* monoclinic zirconium tantalum sulfide (Zr3TaS8) (space group P2/m), on the lattice of Zr3TaSe8: PBE+D3(BJ) (remark: doubtful: the average over energy may be far from the value at the Fermi level itself, and can even change the other way) DOS near E_F (about ±0.4 eV) 0.297 states/eV per atom
* monoclinic zirconium titanium nitride (ZrTi7N8) (space group C2/m), +1% biaxial strain in the (001) plane, other dimensions held: AM05 DOS near E_F (about ±0.4 eV) 0.409 states/eV per atom
* HfTiVN3 (space group C2/m): RPBE DOS near E_F (about ±0.4 eV) 0.481 states/eV per atom, spin polarization near E_F 14.88 %, maximum spin magnetic moment on a single atom 1.185 Bohr magnetons
* LiY2Zn8In (space group Pmmm): PBE DOS near E_F (about ±0.4 eV) 0.473 states/eV per atom